cubic Rh₃Pa₃Sb₄ in I4̄3d, cubic / r2SCAN meta-GGA / formation energy per atom: -0.9 eV/atom
tetragonal Ni₃As in I4/mmm, tetragonal / DFT (PBEsol) / theoretical density: 9.38 g/cm³ / formation energy ΔEcp relative to the most competing phases: 45 meV/atom / total density of states (TDOS) at EF: 0.38 per eV per atom
monoclinic AlCs₃O₃ in P2₁/c, monoclinic, temperature: 300 / HSE06 hybrid DFT / phonon thermal conductivity in the direction of highest conductivity at 300 K from HSE06 Boltzmann transport calculations: 0.65 W/m·K / mean phonon thermal conductivity κph at 300 K for isotopically pure material (Boltzmann transport, HSE06): 0.49 W/m·K / four-phonon scattering rate normalized to the total rate for heat-carrying phonons at 300 K (BTE at the HSE06 level): 17.9 % / mean free path above which phonons carry half of the heat at 300 K (Boltzmann transport, HSE06): 4.1 nm / a-axis lattice thermal conductivity at 300 K (BTE, HSE06): 0.54 W/m·K / lattice thermal conductivity along the b axis at 300 K from the Boltzmann transport equation with HSE06: 0.36 W/m·K
triclinic H₈SiBC₄N in P1̄, triclinic / r2SCAN+D4 / theoretical energy gap: 1.6 eV
tetragonal NpLa₂O₄S in P4/mmm, tetragonal / r2SCAN+U / theoretical density: 7.36 g/cm³ / formation energy ΔEcp relative to the most competing phases: 56 meV/atom
tetragonal SnRu₄TaYGe in P4/mmm, tetragonal / HSE06 hybrid DFT / theoretical direct band gap: 0.51 eV
tetragonal TaTi₄N₅ in I4/m, tetragonal / r2SCAN meta-GGA / formation energy per atom: -1.8 eV/atom
orthorhombic Ru₈Zn₃Te₁₉ in Pmn2₁, orthorhombic / r2SCAN meta-GGA / modulus of rigidity: 60 GPa / modulus of elasticity: 148 GPa
tetragonal SnPt₂Sc₂Te in I4̄2d, tetragonal, (102) surface plane / r2SCAN meta-GGA / surface energy γ: 1.3 J m⁻²
orthorhombic Al₉Ga₃ZnSc₂Si in Pmmm, orthorhombic / r2SCAN meta-GGA / volume: 16 Å³/atom
Ta4ON4 in I4/m / r2SCAN meta-GGA / magnetic moment per atom: 0.0 Bohr magnetons per atom
tetragonal Mn₃Cu₃O₈ in P4₃2₁2, tetragonal / r2SCAN+U / modulus of rigidity: 52 GPa / modulus of elasticity: 140 GPa